Calculations on tetragonal InAgMg5 (P4/mmm, No. 123) with MACE-MPA-0 (machine-learned potential) yield an isotropic shear modulus μ (Hill approximation) of 18.14 GPa, an isotropic Young's modulus in the Voigt–Reuss–Hill (VRH) scheme of 46.90 GPa, an elastic modulus C11 of 65.52 GPa, an elastic modulus C12 of 16.49 GPa, an elastic modulus C13 of 31.51 GPa and an elastic modulus C33 of 49.73 GPa.
With MACE-MPA-0 (machine-learned potential), we obtain for trigonal Ga2Rh2Ge (P-3m1, No. 164) an isotropic shear modulus μ (Hill approximation) of 47.61 GPa, an isotropic Young's modulus in the Voigt–Reuss–Hill (VRH) scheme of 128.5 GPa, an elastic modulus C11 of 198.3 GPa, an elastic modulus C12 of 109.0 GPa, an elastic modulus C13 of 110.9 GPa and an elastic modulus C33 of 220.0 GPa.
With PET-OMAD-S (machine-learned potential), we obtain for triclinic AgNaI6 (P-1, No. 2) an isotropic shear modulus μ (Hill approximation) of 4.58 GPa, an isotropic Young's modulus in the Voigt–Reuss–Hill (VRH) scheme of 11.98 GPa, a VRH Poisson's ratio of 0.307, a longitudinal wave speed cL in a polycrystal of 1.907 km/s, a transverse acoustic velocity vT in polycrystalline form of 1.006 km/s and a Debye characteristic temperature from elastic data of 97.21 K.
With r2SCAN, we obtain for orthorhombic HgMg3Se4 (Pmm2, No. 25) (on the lattice of Cd3HgSe4) an isotropic shear modulus μ (Hill approximation) of 17.70 GPa, an isotropic Young's modulus in the Voigt–Reuss–Hill (VRH) scheme of 45.57 GPa, a VRH Poisson's ratio of 0.287, a longitudinal wave speed cL in a polycrystal of 3.757 km/s and a transverse acoustic velocity vT in polycrystalline form of 2.052 km/s.
Calculations on cubic BiNa2Cs (Fm-3m, No. 225) with LDA yield an isotropic shear modulus μ (Hill approximation) of 11.18 GPa, an isotropic Young's modulus in the Voigt–Reuss–Hill (VRH) scheme of 28.27 GPa, an elastic modulus C11 of 40.34 GPa, an elastic modulus C12 of 9.88 GPa and an elastic modulus C44 of 9.07 GPa.
With PET-OMat-S (machine-learned potential), we obtain for chalcopyrite TlAgTe2 (on the lattice of AgInTe2) an isotropic shear modulus μ (Hill approximation) of 11.15 GPa, an isotropic Young's modulus in the Voigt–Reuss–Hill (VRH) scheme of 30.51 GPa, an elastic modulus C11 of 46.93 GPa, an elastic modulus C12 of 34.57 GPa, an elastic modulus C13 of 34.77 GPa and an elastic modulus C33 of 46.14 GPa.
Calculations on trigonal NbTiLaO6 (P-31c, No. 163) with r2SCAN yield an isotropic shear modulus μ (Hill approximation) of 55.79 GPa, an isotropic Young's modulus in the Voigt–Reuss–Hill (VRH) scheme of 148.7 GPa, an elastic modulus C11 of 279.6 GPa, an elastic modulus C12 of 141.2 GPa and an elastic modulus C13 of 96.09 GPa.
Calculations on monoclinic Al2In2P3Sb (Cm, No. 8) with MACE-MPA-0+D3(BJ) (machine-learned potential) yield an isotropic shear modulus μ (Hill approximation) of 30.23 GPa, an isotropic Young's modulus in the Voigt–Reuss–Hill (VRH) scheme of 80.24 GPa, a VRH Poisson's ratio of 0.327, a Vickers hardness predicted by an empirical model of 4.565 GPa, a longitudinal wave speed cL in a polycrystal of 5.277 km/s and a transverse acoustic velocity vT in polycrystalline form of 2.674 km/s.